Computed values

C₆H₄O₂NCl (nitrochlorobenzene) (P-1) by r2SCAN+rVV10 shifted to the HSE06 gap -> refractive index at 589 nm (nearly perpendicular to the bc plane) 1.52, refractive index at 589 nm (at 14° from c) 1.91, refractive index at 589 nm (at 41° from b) 2.04
K₄AgAuP₂ (C2/m) by r2SCAN+rVV10 shifted to the HSE06 gap -> refractive index at 589 nm (along b) 2.55, refractive index at 589 nm (at 12° from a) 3.21, refractive index at 589 nm (at 13° from c) 4.18
Ra₂RuF₈ (C2/m) by r2SCAN shifted to the HSE06 gap -> refractive index at 589 nm (along b) 1.53, refractive index at 589 nm (at 47° from c) 1.55, refractive index at 589 nm (at 27° from a) 1.59
AgMnBr₃ (C2/m) by r2SCAN+U+rVV10 shifted to the HSE06 gap -> refractive index at 589 nm (nearly perpendicular to the ab plane) 2.03, refractive index at 589 nm (along b) 2.09, refractive index at 589 nm (at 4° from a) 2.10
CuIrS2 (C2/m) by r2SCAN shifted to the HSE06 gap -> refractive index at 589 nm (at 5° from a) 4.04, refractive index at 589 nm (nearly perpendicular to the ab plane) 4.22, refractive index at 589 nm (along b) 4.69
Li₂NiNpO₆ (P1) by r2SCAN+U shifted to the HSE06 gap -> refractive index at 589 nm (nearly perpendicular to the ac plane) 2.65, refractive index at 589 nm (at 33° from c) 3.47, refractive index at 589 nm (at 32° from a) 3.60
SrCuF₄ (Cmc2₁) by r2SCAN shifted to the HSE06 gap -> refractive index at 589 nm (along a) 1.60, refractive index at 589 nm (along b) 1.50, refractive index at 589 nm (along c) 1.49
Ge7Si25 (P1) by r2SCAN shifted to the HSE06 gap -> refractive index at 589 nm (at 23° from c) 3.88, refractive index at 589 nm (at 19° from b) 3.88, refractive index at 589 nm (at 18° from a) 3.89
C₄H₈ClN₃O (P2₁/c) by r2SCAN+rVV10 shifted to the HSE06 gap -> refractive index at 589 nm (at 55° from c) 1.53, refractive index at 589 nm (along b) 1.74, refractive index at 589 nm (at 20° from a) 1.77
Ba₂ZrSe₄ (I4/mmm) by r2SCAN+rVV10 shifted to the HSE06 gap -> refractive index at 589 nm (across c) 3.33, refractive index at 589 nm (along c) 3.41
Mg₄NiO₄(OH)₂ (P-3m1) by r2SCAN+U+rVV10 shifted to the HSE06 gap -> refractive index at 589 nm (across c) 1.73, refractive index at 589 nm (along c) 1.75
CsCd(SCN)₃ (P2₁/c) by r2SCAN shifted to the HSE06 gap -> refractive index at 589 nm (along b) 1.77, refractive index at 589 nm (perpendicular to the ab plane) 1.88, refractive index at 589 nm (along a) 2.07